Simulation summary

* tetragonal Ir₃Co (space group I4/mmm, no. 139), under uniaxial strain of +1% in the [001] direction: HSE12s calculated band gap 0.00 eV